Computed values

SrCaZrPbO₆ (space group No. 146) was studied in HSEsol+SOC (remark: doubtful: it includes the strain energy of another functional's geometry), where its energy of mixing from Ca2ZrPbO6 and Sr2ZrPbO6 in the R3 structure equals 10.19 meV/atom.